Computed values

[CCSD(T)//PBE0-D3(BJ)] gas-phase reaction HfF(NMe2)3 → HfF(NMe2)2 + NMe2 (remark: not checked against measurements): bond dissociation enthalpy at 298 K = 395.7 kJ/mol
[PBE0-D3(BJ)] gas-phase reaction Ir(allyl)(cod) → Ir(allyl) + cod, cod: 1,5-cyclooctadiene (remark: not checked against measurements): bond dissociation enthalpy at 298 K = 390.6 kJ/mol, reaction entropy at 298 K and 1 bar = 204 J/(mol K)
[r²SCAN-D4//PBE0-D3(BJ)] gas-phase reaction Sn(guan)2 → Sn(guan) + guan, guan: N,N'-diisopropyl-2-dimethylamidoguanidinato (remark: not checked against measurements): bond dissociation enthalpy at 298 K = 271.7 kJ/mol
[r²SCAN-D4//PBE0-D3(BJ)] gas-phase reaction InMe(NH2)2 → InMe(NH2) + NH2 (remark: not checked against measurements): bond dissociation enthalpy at 298 K = 285.4 kJ/mol